Computed values

compound  space group  theory  remark  result
MgHgCd2S4  I-42m  r2SCAN meta-GGA  -  volume per atom 24.7 Å^3/atom
HfTi3As2(0 0 1) slab  I4mm, tetragonal  r2SCAN meta-GGA  -  surface energy σ 1.87 J/m²
Mn15Co4Ga  P4/mmm, tetragonal  the RPA on formation and cohesion (on r2SCAN's orbitals)  -  atomisation energy per atom within the random phase approximation (RPA) 2.83 eV atom⁻¹
BaAu3Sb(2 0 1) slab  P4/nmm, tetragonal  r2SCAN meta-GGA  -  workfunction 3.49 eV
Mn2Be3B2  C2/m  r2SCAN meta-GGA  -  volume per atom 8.0 Å^3/atom
Cd4TeSeS2  I-42m, tetragonal  r2SCAN+rVV10  the crystal is unstable  energy release (−ΔE) on reactive uptake of O2 4.02 eV per molecule
ZrRhSb  F-43m  the relaxation of a second structure type (r2SCAN)  -  calculated KS band gap (PbFCl prototype structure) 0.00 eV
Li3LaAs2  P-3m1, trigonal  HSE06 hybrid DFT  -  modulus of elasticity in tension 101.9 GPa; G-modulus 43 GPa; incompressibility 54 GPa; A_U 0.93
CoC4H2O4·3H2O  P-1, triclinic  r2SCAN+U+rVV10  -  G-modulus 14 GPa; modulus of elasticity in tension 37 GPa
Tl2HfS3  P2_1/m, monoclinic  HSE06 hybrid DFT  -  calculated bandgap energy 1.52 eV
inverse Heusler Fe2CoGe  -  r2SCAN meta-GGA  -  theoretical density 8.76 g cm⁻³; energy above the convex hull of competing phases 47 meV/atom; cohesive energy 4.58 eV atom⁻¹; total density of states (TDOS) at E_F 0.67 per eV per atom
Li2BeSiS4  I-4, tetragonal  r2SCAN meta-GGA  -  theoretical density 2.09 g cm⁻³; energy above the convex hull of competing phases -12 meV/atom; cohesive energy 4.15 eV atom⁻¹
Ba2MnO4  I4/mmm, tetragonal  r2SCAN+U  -  bulk modulus 109 GPa
Ba3In2O5Cl2  I4/mmm, tetragonal  r2SCAN meta-GGA  -  formation energy -2.52 eV atom⁻¹
Tl2HgSnSe4  I-42m, tetragonal  r2SCAN meta-GGA  -  volume per atom 29.0 Å^3/atom
LiNi2H3P4O14  Cc  r2SCAN+U  -  volume per atom 10.8 Å^3/atom